Calculated properties

## cubic diamond (C), substitutional S, lowest-energy structure taken separately for each charge
HSE06 results
formation energy change ΔE_form at the VBM for defect charge +2 and a -1.5% hydrostatic change in cell volume: 335 meV
formation energy change ΔE_form at the VBM for defect charge +2 and a +1.5% hydrostatic change in cell volume: -326 meV
ΔE_f at -2% biaxial strain in the (001) plane, lowest-energy defect orientation, q = +2, E_F = E_VBM: 1080 meV
ΔE_f at +2% biaxial strain in the (001) plane, lowest-energy defect orientation, q = +2, E_F = E_VBM: -254 meV
E_form(ε = -1%) − E_form(ε = 0), uniaxial σ ∥ [110], q = +2, E_F = E_V, lowest-energy orientation: 298 meV
E_form(ε = +1%) − E_form(ε = 0), uniaxial σ ∥ [110], q = +2, E_F = E_V, lowest-energy orientation: -65 meV

## HfSiO4 in I4_1/amd, H interstitial defect adjacent to a H interstitial defect, lowest-energy structure taken separately for each charge
HSE06 results
remark: not checked against measurements
ΔE^f (q = 0, hydrostatic, ΔV/V_0 = -1.5%): 74 meV
ΔE^f (q = 0, hydrostatic, ΔV/V_0 = +1.5%): -77 meV
formation enthalpy change of the defect in charge state 0 with -2% equibiaxial strain in the (001) plane: 211 meV
formation enthalpy change of the defect in charge state 0 with +2% equibiaxial strain in the (001) plane: -229 meV
formation energy at -1% strain under [100] uniaxial stress relative to the unstrained crystal, charge state 0, energetically most favourable orientation: 49 meV
formation energy at +1% strain under [100] uniaxial stress relative to the unstrained crystal, charge state 0, energetically most favourable orientation: -56 meV

## α-Ti in P63/mmc, P on Ti's site
PBEsol results
remark: this method missed its lab check
formation energy relative to the unstrained crystal at -1.5% hydrostatic volume strain: -108 meV
formation energy relative to the unstrained crystal at +1.5% hydrostatic volume strain: 105 meV
strain-induced change in formation energy, (001) biaxial strain of -2%: -182 meV
strain-induced change in formation energy, (001) biaxial strain of +2%: 117 meV
change in defect formation energy at -1% strain under uniaxial stress along [100]: -27 meV
change in defect formation energy at +1% strain under uniaxial stress along [100]: 18 meV

## alpha-quartz SiO2 in P3_221, Bi substitutional on Si, lowest-energy structure taken separately for each charge
HSE06 results
remark: a doubtful state; not checked against measurements
formation energy change ΔE_form at the VBM for defect charge -1 and a -1.5% hydrostatic change in cell volume: 103 meV
formation energy change ΔE_form at the VBM for defect charge -1 and a +1.5% hydrostatic change in cell volume: -100 meV
formation enthalpy change of the defect in charge state -1 with -2% equibiaxial strain in the (001) plane, Fermi energy at the valence-band edge: 308 meV
formation enthalpy change of the defect in charge state -1 with +2% equibiaxial strain in the (001) plane, Fermi energy at the valence-band edge: -282 meV
E_form(ε = -1%) − E_form(ε = 0), uniaxial σ ∥ [100], q = -1, E_F = E_V, lowest-energy orientation: 22 meV
E_form(ε = +1%) − E_form(ε = 0), uniaxial σ ∥ [100], q = -1, E_F = E_V, lowest-energy orientation: -110 meV

## face-centered cubic Co, substitutional Zn
RPBE results
remark: this method missed its lab check
formation energy relative to the unstrained crystal at -1.5% hydrostatic volume strain: 43 meV
formation energy relative to the unstrained crystal at +1.5% hydrostatic volume strain: -43 meV
strain-induced change in formation energy, (111) biaxial strain of -2%: 82 meV
strain-induced change in formation energy, (111) biaxial strain of +2%: -84 meV
change in defect formation energy at -1% strain under uniaxial stress along [100]: 7 meV
change in defect formation energy at +1% strain under uniaxial stress along [100]: -9 meV

## α-BeO, H interstitial defect adjacent to a H interstitial defect, lowest-energy structure taken separately for each charge
HSE06 results
remark: the pair may not be bound; not checked against measurements
formation energy change ΔE_form at the VBM for defect charge +2 and a -1.5% hydrostatic change in cell volume: 190 meV
formation energy change ΔE_form at the VBM for defect charge +2 and a +1.5% hydrostatic change in cell volume: -192 meV
formation enthalpy change of the defect in charge state +2 with -2% equibiaxial strain in the (001) plane, Fermi energy at the valence-band edge: 361 meV
formation enthalpy change of the defect in charge state +2 with +2% equibiaxial strain in the (001) plane, Fermi energy at the valence-band edge: -141 meV
E_form(ε = -1%) − E_form(ε = 0), uniaxial σ ∥ [100], q = +2, E_F = E_V, lowest-energy orientation: 49 meV
E_form(ε = +1%) − E_form(ε = 0), uniaxial σ ∥ [100], q = +2, E_F = E_V, lowest-energy orientation: -36 meV

## MgO in Fm-3m, Mg monovacancy, lowest-energy structure taken separately for each charge
HSE06 results
remark: the supercell may bias an open shell's anisotropy; not checked against measurements
formation energy change ΔE_form at the VBM for defect charge -1 and a -1.5% hydrostatic change in cell volume: 42 meV
formation energy change ΔE_form at the VBM for defect charge -1 and a +1.5% hydrostatic change in cell volume: -48 meV
ΔE_f at -2% biaxial strain in the (001) plane, lowest-energy defect orientation, q = -1, E_F = E_VBM: -26 meV
ΔE_f at +2% biaxial strain in the (001) plane, lowest-energy defect orientation, q = -1, E_F = E_VBM: -172 meV
E_form(ε = -1%) − E_form(ε = 0), uniaxial σ ∥ [110], q = -1, E_F = E_V, lowest-energy orientation: -25 meV
E_form(ε = +1%) − E_form(ε = 0), uniaxial σ ∥ [110], q = -1, E_F = E_V, lowest-energy orientation: -78 meV

## β-Si3N4 in P6_3/m, Si-on-N antisite defect adjacent to an O interstitial defect, lowest-energy structure taken separately for each charge
HSE06 results
remark: not checked against measurements
formation energy change ΔE_form at the VBM for defect charge -3 and a -1.5% hydrostatic change in cell volume: 236 meV
formation energy change ΔE_form at the VBM for defect charge -3 and a +1.5% hydrostatic change in cell volume: -253 meV
formation enthalpy change of the defect in charge state -3 with -2% equibiaxial strain in the (001) plane, Fermi energy at the valence-band edge: 214 meV
formation enthalpy change of the defect in charge state -3 with +2% equibiaxial strain in the (001) plane, Fermi energy at the valence-band edge: -352 meV
E_form(ε = -1%) − E_form(ε = 0), uniaxial σ ∥ [100], q = -3, E_F = E_V, lowest-energy orientation: -128 meV
E_form(ε = +1%) − E_form(ε = 0), uniaxial σ ∥ [100], q = -3, E_F = E_V, lowest-energy orientation: -236 meV